Calculated properties

[PBE0-D3(BJ)//ωB97X-D3(BJ)] gaseous TiCl4(OMe2), name: tetrachloro(dimethyl ether)titanium (remark: not checked against measurements): first vertical ionization energy = 10.40 eV, AIE = 9.52 eV, vertical EA = 2.15 eV, adiabatic EA = 2.67 eV, anion vertical electron detachment energy (VEDE) = 3.07 eV
[HSE06] HfO₂ (hafnia) [#29], point defect W_Hf, most favourable atomic arrangement for each defect charge (remark: not checked against measurements): relaxation volume of the defect with charge 0 = -2.5 Å³
[HSE06 on r²SCAN geometries] hexagonal SiC (4H, P6₃mc) with 3.0×10²¹ Bi atoms/cm³ occupying 6.25% of the C positions, neutral dopants periodically arranged on hexagonal sites (4 Si neighbors, symmetry 3m), undoped lattice constants from r2SCAN, SOC omitted (remark: not checked against measurements; another form is close in energy, and other methods may prefer it; the valence band edge is ill-defined): calculated mean energy of the lowest minority-spin impurity band in the gap (above the valence band edge) = 0.34 eV, calculated bottom of the lowest minority-spin impurity band in the gap (above the valence band edge) = -0.06 eV, calculated top of the lowest minority-spin impurity band in the gap (above the valence band edge) = 0.95 eV, filling fraction of the lowest-lying minority-spin impurity band within the gap = 100 %, share on Bi of the lowest minority-spin impurity band in the gap = 33 %, contribution of the neighbors of Bi to the lowest minority-spin impurity band in the gap = 18 %
[PBEsol ΔSCF on r²SCAN geometries] low quartz (silicon dioxide), (S_O–Fᵢ) defect complex, charge +1, atom: F with 1 S at 1.63 Å, part of the defect (remark: such values missed their lab check, which had only other elements; less sure, as charge may have moved towards the hole): ΔE_B(F 1s) relative to F_O (q = +1) = -2.22 eV
[ωB97M-V//ωB97X-D3(BJ)] the gas-phase dissociation TaMe⁻ → Ta + CH3⁻ (remark: not checked against measurements; an atom's spin-orbit lowering may be too small): dissociation energy at 0 K = 2.91 eV
[r2SCAN] amorphous 2:1:3 indium-gallium-zinc oxide, O atom (of a hydroxyl; neighbours Zn at 2.03 Å (which has 4 O), In at 2.16 Å (5 O), In at 2.41 Å (6 O); H at 1.019 Å; 1.02 Å from the defect) at interstitial H (charge +1; as a hydroxyl; nearest metals Zn at 2.4 Å, Zn at 2.4 Å, In at 2.7 Å, In at 2.8 Å and In at 2.8 Å) (remark: not checked against measurements; a learned potential made the glass; without the cell's charged background, about 0.2 eV higher per unit of positive charge; with the core hole its sign may differ): O 1s BE shift (initial state only) vs. mean O BE of the defect-free film = 0.40 eV, change in the atom's initial-state O 1s binding energy on introducing the defect = 0.85 eV
[r²SCAN+rVV10] In-doped wurtzite GaN with In on 33.3% of cation sites, (0001) film, -1% biaxial strain, one Ga₃₂In₁₆N₄₈ SQS: density = 6.612 g cm⁻³, effective IR-active phonon frequency for E ⊥ c = 529 cm^-1, effective frequency of polar phonons polarised along c = 505 cm^-1
[r²SCAN+rVV10] Mg substitutional at the W site of freestanding single-layer 2H-WSe₂ (remark: a lower bound, as the guest's own compounds aren't counted; not checked against measurements): E_f(q = 0), W-rich, μ_Mg = μ(hcp Mg) = 2.35 eV, E_f(q = 0), Se-rich, μ_Mg = μ(hcp Mg) = 0.73 eV
[HSE06] regular Al-O bond near the interface of Al2O3 on As-terminated In0.5Ga0.5As(001), 1.0 Å into the amorphous Al2O3 from interface 1, the upper As-terminated (001) face of In0.5Ga0.5As against Al2O3, total charge 0, reaction: Al-O + H2 → Al-H + H-O (remark: one path at one site in one model; the bonds that change differ from those named; not checked against measurements): energy of the initial state with respect to the neutral site plus free H₂ = 0.17 eV, E_TS − E(site⁰) − E(H₂, gas) = 2.25 eV, relative energy of the final state (zero: separated neutral site and H₂ gas molecule) = 2.02 eV
[r²SCAN+rVV10] ZrO₂:(Al,F) in the polar Pca2₁ phase, 3.12% cation-site Al and 1.56% anion-site F, fully relaxed, one Zr₃₁AlO₆₃F special quasirandom structure (SQS), single-domain, x_1 along the long axis and x_3 along P, with P referenced to fluorite (remark: not checked against measurements): piezoelectric modulus e33 = -1.65 C/m2, piezoelectric modulus e31 = -1.89 C/m2, piezoelectric modulus e32 = -1.96 C/m2, piezoelectric modulus e15 = -0.32 C/m2, piezoelectric modulus e24 = 0.71 C/m2
[PBE0-D3(BJ)//ωB97X-D3(BJ)] the gas-phase dissociation AuMe(PF3) → Au(PF3) + CH3 (remark: not checked against measurements): 0 K bond dissociation energy = 3.27 eV
[PBEsol] hydroxylated (0001) surface of wurtzite ZnO with 5.6 bridging OH groups per nm², band of the skeletal bend at Mo bonded to Cl and four O (mixed with the Zn-O stretch of O bonded to Mo and Zn; the higher in wavenumber of 2 such; one mode per cell) at the reacting site after the step O-H* + MoO2Cl2 → O-MoO2Cl* + HCl, simulation cell of 1.1 nm² (remark: not checked against measurements; the slab has an unscreened polarization field; the product may have lower forms; rough, from few k-points): IR band intensity per simulation cell (sum over both field directions parallel to the surface) = 27 km/mol
[HSE06] Pb2ZrTiO6 [R3m], P on O's site, on the 9b site with 1 Zr + 1 Ti + 1 Pb neighbours at a mean 2.19 Å (remark: a further charge may be stable; not checked against measurements): maximum stable charge state = 5 e, minimum stable charge q_min = -1 e
[RPBE] Al₃Cu₂ [#164] (remark: not checked against measurements): squared Drude plasma frequency (ħω_p)² along a = 40.3 eV², square of the intraband plasma energy along the c axis = 33.8 eV²
[BEEF-vdW on rescaled rev-vdW-DF2 geometries] inward diffusion of N at the Al/Ni-terminated NiAl(110) surface, 1.4 N atoms/nm², from its most stable site up to 2.15 Å deep to that 2.15 to 4.3 Å deep (remark: not checked against measurements): zero-point-exclusive overall barrier height = 0.98 eV
[ωB97M-V/SMD//B3LYP-D4 with no outer waters] the aqueous equilibrium [Cu(C2H4NO2)(H2O)] + C2H4NO2⁻ ⇌ [Cu(C2H4NO2)2]⁻ + H2O, ligand, in any protonation state: glycinate (remark: this method missed its lab check; the method's mean absolute error on like measurements is 8.1 log units): lg K for complex formation at 25 °C = 6.4, Δ_rG° at 25 °C = -36.8 kJ/mol
[LDA] perovskite modification of NaTaO₃, coherent (001) layer, biaxial misfit strain u_m = -1%, single Pnma domain, pseudo-cubic axes ordered a ≤ b, strain-clamped response at 0 K (remark: the same calculation in r2SCAN+rVV10 missed its lab check; the soft mode is very sensitive to the pseudopotentials): ⟨ε_s⟩ = 113, out-of-plane static dielectric constant = 171, ε_a(0) = 83.6, b-axis static k value = 83.6, static relative permittivity along the c axis = 171
[HSE06-D3(BJ)//r²SCAN+rVV10] fivefold-coordinated site on ScF₃(100), reaction Sc(CH3)* + F* + Al(CH3)3(g) → Sc(CH3)2* + AlF(CH3)2(g) at a top Sc atom (originally bonded to 5 F), cell area 1.62 nm² (remark: not checked against measurements; a state may be metastable): reaction energy for uptake of the ligand = 1.11 eV
[PBE0-D3(BJ)] gas-phase reaction SnMe2F2 → SnMe2F + F: length of the Sn-F bond to the dissociating ligand before dissociation = 1.925 Å, Wiberg-Mayer bond order to the leaving group (total) = 0.59, relaxed stretching force constant of the bond being broken = 357 N/m, Bader charge of the leaving ligand in the reactant = -0.75 e, D_e (frozen fragment geometries) = 516 kJ/mol
[ωB97M-V//PBE0-D3(BJ)] gas-phase reaction Zr(NHtBu)(OMe)3 → Zr(NH2)(OMe)3 + Me2C=CH2 (remark: not checked against measurements): ΔH^‡(298 K), single step = 288.0 kJ/mol, ΔG^‡ for one step at 298 K, 1 bar = 287 kJ/mol, ΔG^‡ for one step at 500 K, 1 bar = 286 kJ/mol, ΔG^‡ for one step at 700 K, 1 bar = 285 kJ/mol
[r²SCAN + T-matrix and Boltzmann transport] zinc-blende boron nitride, point defect Siᵢ, BTE-RTA at 300 K, neutral defect density of 1e20 cm^-3 (remark: this method missed its lab check): frequency below which phonons carry 50% of the heat = 8.5 THz, Λ_ph at 50% cumulative κ_ph = 92 nm
[HSE06-D3(BJ)//r²SCAN+rVV10] Si(111), with one H on each top Si atom, etch step (*Si)3SiH + H2O(g) → (*Si)2SiH(OH) + *SiH (H2O breaking the Si-Si back bond), 1.15 nm² cell (remark: r2SCAN+rVV10 missed its lab check on barriers): activation energy from the adsorbed state = 1.86 eV, ΔE_TS (relative to the separated reactants) = 1.75 eV, reverse activation energy = 1.53 eV, overall energy barrier (largest energy rise from any state to any later state) = 1.86 eV
[r2SCAN] amorphous 1:3:6 indium-gallium-zinc oxide, O atom (bonded to 4 Zn; 3.40 Å from the defect) at interstitial H (charge -1; as H on metal; nearest metals Zn at 1.7 Å, In at 1.8 Å, In at 2.7 Å, Zn at 3.3 Å and In at 3.4 Å) (remark: such values missed their lab check; a learned potential made the glass; usually not the lowest form at this charge): ¹⁷O quadrupolar coupling constant C_Q = -1.83 MHz, asymmetry η_Q of the quadrupole coupling tensor = 0.80
[HSE06 on r²SCAN geometries] amorphous InGaZnO₄, O atom (bonded to 1 In, 1 Ga and 1 Zn; 2.82 Å from the defect) at interstitial H (charge +1; as a hydroxyl; nearest metals In at 2.5 Å, In at 2.7 Å, In at 2.7 Å, Ga at 2.7 Å and Ga at 2.8 Å) (remark: such values missed their lab check; a learned potential made the glass): ¹⁷O quadrupolar coupling constant C_Q = 4.55 MHz